Calculated properties

Crystal & Space group & observed & Method & Result \\
\hline
dirubidium tetraborate (Rb$_2$B$_4$O$_7$) & Fdd2, No. 43 & - & r2SCAN+rVV10 & volumetric mass density 2.99 g cm⁻³; atomization energy per atom 6.15 eV/atom \\
CsRu$_2$Sb$_2$ & I4/mmm, No. 139 & - & DFT (r2SCAN) & volumetric mass density 6.78 g cm⁻³; energy relative to the most stable decomposition products 104 meV atom⁻¹; atomization energy per atom 3.90 eV/atom; DOS(E$_F$) 0.65 per eV per atom \\
BaSn$_2$S$_5$ & Fd$\bar{3}$m, No. 227 & BaSn2S5 (orthorhombic): density = 4.407 g/cm³ (single crystal, X-ray diffraction) & r2SCAN+rVV10 & volumetric mass density 3.82 g cm⁻³; energy relative to the most stable decomposition products 78 meV atom⁻¹; atomization energy per atom 4.04 eV/atom \\
PtInAl & Cmce, No. 64 & - & DFT (r2SCAN) & volumetric mass density 9.80 g cm⁻³; energy relative to the most stable decomposition products 71 meV atom⁻¹; atomization energy per atom 4.62 eV/atom; DOS(E$_F$) 0.36 per eV per atom \\
LuAuSi & P$\bar{6}$m2, No. 187 & - & DFT (r2SCAN) & volumetric mass density 11.57 g cm⁻³; energy relative to the most stable decomposition products -20 meV atom⁻¹; atomization energy per atom 4.94 eV/atom; DOS(E$_F$) 0.15 per eV per atom \\
VP$_3$ & Pnma, No. 62 & - & DFT (r2SCAN) & volumetric mass density 4.09 g cm⁻³; energy relative to the most stable decomposition products 103 meV atom⁻¹; atomization energy per atom 4.13 eV/atom; DOS(E$_F$) 0.21 per eV per atom \\
CsSb3O4I2 & P1 & - & DFT (r2SCAN) & volumetric mass density 4.99 g cm⁻³; atomization energy per atom 3.48 eV/atom \\
GeRuTe & P21/c & - & DFT (r2SCAN) & volumetric mass density 8.59 g cm⁻³; energy relative to the most stable decomposition products 71 meV atom⁻¹; atomization energy per atom 4.41 eV/atom \\
Ge$_2$SbTe$_3$Cl & R3m, No. 160 & - & r2SCAN+rVV10 & volumetric mass density 5.73 g cm⁻³; energy relative to the most stable decomposition products 53 meV atom⁻¹; atomization energy per atom 3.05 eV/atom \\
CsK$_2$P$_{11}$ & C2, No. 5 & - & r2SCAN+rVV10 & volumetric mass density 2.23 g cm⁻³; atomization energy per atom 3.33 eV/atom \\
HfSn$_2$S$_6$ & P$\bar{3}$m1, No. 164 & - & r2SCAN+rVV10 & volumetric mass density 4.91 g cm⁻³; energy relative to the most stable decomposition products 0 meV atom⁻¹; atomization energy per atom 4.51 eV/atom \\
La$_3$GaO & Pm$\bar{3}$m, No. 221 & - & DFT (PBEsol) & volumetric mass density 6.92 g cm⁻³; DOS(E$_F$) 0.60 per eV per atom \\